Calculated properties

Crystal & Symmetry & System & Method & Remark & Result \\
\hline
Ca$_{0.875}$Sr$_{0.125}$SnO$_{3}$ & Pnma, No. 62 & substitutionally disordered alloy & HSE & - & calculated band gap 4.08 eV \\
Ca3As2 & P-3m1 & (0001) surface, ending in Ca over As & r2SCAN+rVV10 & - & scalar surface stress ½ Tr f (positive if tensile) 1.0 N/m \\
Dy$_{3}$CoAlS$_{7}$(10$\bar{1}$0) surface & P6$_{3}$, No. 173 & outermost layer a half-occupied layer of Co, subsurface S, S, S, Dy, Dy, S, AlS, Dy, S, S, S, S, Dy, AlS, S, Dy, Dy, S, S, S and 2 Co, from the bulk band edges & HSE & 4f levels left out & E$_{vac}$ − E$_{VBM}$ 6.42 eV \\
Li$_{8}$PbO$_{6}$ & R$\bar{3}$, No. 148 & O-site F (F$_{\mathrm{O}}$) & r2SCAN with HSE06 band edges & - & no. of unpaired e⁻ (charge +1) 0.00; no. of unpaired e⁻ (charge 0) 1; no. of unpaired e⁻ (charge -1) 0.00 \\